First-principles data

amorphous Si47Y25Al18Ti10 oxynitride with 36% N / r²SCAN (remark: a learned potential made the glass) / formation energy: -2.498 eV/atom
a-AlSiON (20.8 at.% Al, 20.8 at.% Si, 29.2 at.% O and 29.2 at.% N) / r2SCAN+rVV10 (remark: a learned potential made the glass; this method failed its lab check; its conductivities tend to be low) / Allen-Feldman thermal conductivity (600 K): 1.69 W/(m K)
amorphous silicon aluminum oxide (Al/(Si+Al) = 0.45) / r2SCAN+rVV10 (remark: a learned potential made the glass; this method failed its lab check; its conductivities tend to be low) / Allen-Feldman thermal conductivity (600 K): 1.23 W/(m K)
amorphous titanium hafnium tantalum niobium oxide (Hf/(Ti+Hf+Ta+Nb) = 0.3, Ta/(Ti+Hf+Ta+Nb) = 0.26, Nb/(Ti+Hf+Ta+Nb) = 0.13) / r2SCAN with HSE06's shift (remark: a learned potential made the glass) / calculated Tauc gap: 4.350 eV / refractive index at 633 nm: 2.197
amorphous silicon yttrium boron oxide (Y/(Si+Y+B) = 0.4, B/(Si+Y+B) = 0.05) / r2SCAN+rVV10 (remark: a learned potential made the glass; this method failed its lab check; its conductivities tend to be low) / Allen-Feldman thermal conductivity at 300 K: 0.711 W/(m K) / thermal diffusivity at 300 K: 0.351 mm²/s
a-TeO (atomic ratio Te:O = 33.3:66.7), F_{O} defect / HSE (remark: this method failed its lab check; a learned potential made the glass; the carrier often lies away from the defect) / standard deviation over sites of the transition level above valence band (0/-1): 0.17 eV / standard deviation over sites of the transition level above valence band (+1/-1): 0.11 eV
amorphous boron silicon sodium oxide (Si/(B+Si+Na) = 0.22, Na/(B+Si+Na) = 0.08) / r2SCAN+rVV10 (remark: a learned potential made the glass) / harmonic heat capacity (100 K): 0.333 J/(g K) / harmonic heat capacity (150 K): 0.484 J/(g K) / harmonic heat capacity (200 K): 0.620 J/(g K) / harmonic heat capacity (250 K): 0.740 J/(g K) / harmonic heat capacity (300 K): 0.846 J/(g K) / harmonic heat capacity (400 K): 1.02 J/(g K)
amorphous silicon strontium aluminum oxide (Sr/(Si+Sr+Al) = 0.27, Al/(Si+Sr+Al) = 0.23) / r2SCAN+rVV10 (remark: a learned potential made the glass; this method failed its lab check; its conductivities tend to be low) / Allen-Feldman thermal conductivity (100 K): 0.398 W/(m K) / Allen-Feldman thermal conductivity (150 K): 0.535 W/(m K) / Allen-Feldman thermal conductivity (200 K): 0.629 W/(m K) / Allen-Feldman thermal conductivity (250 K): 0.697 W/(m K) / Allen-Feldman thermal conductivity (400 K): 0.817 W/(m K) / Allen-Feldman thermal conductivity (500 K): 0.860 W/(m K)